First-principles data

When Al3Co2Nb3 in P-62m, no. 189 is calculated with PET-OMat-S (machine-learned potential), the elastic stiffness constant C44 is 37.57 GPa, the Poisson's ratio (Voigt–Reuss–Hill average) is 0.377, the speed of sound (longitudinal, polycrystalline) is 5.745 km/s, the speed of sound (shear waves, polycrystal) is 2.556 km/s and the θD from the mean sound velocity is 343.9 K.